Ir(cod)Cp adsorbed on Ir(111) precovered with 1.2 (Cp) per nm², 1.61 nm² cell, cod: 1,5-cyclooctadiene by rev-vdW-DF2 -> longest Ir-C bond length within the adsorbate 2.32 Å, longest C-C bond length within the adsorbate 1.54 Å